First-principles data

HSE06 run on MgO in Fm-3m, complex of magnesium-site boron and magnesium-site sodium (B_Mg–Na_Mg), charge -1, spin 1/2, about Cs symmetry, nucleus: Na with 6 O at 2.17 to 2.23 Å and 1 B at 2.56 Å, part of the defect, 2.56 Å from the atom with the most spin (remark: the isotropic part lacks core polarization) finished: isotropic hyperfine constant A_iso of ²³Na = 9.47 MHz, anisotropic HFCC b for Na-23 (A_parallel = a + 2b) = 0.57 MHz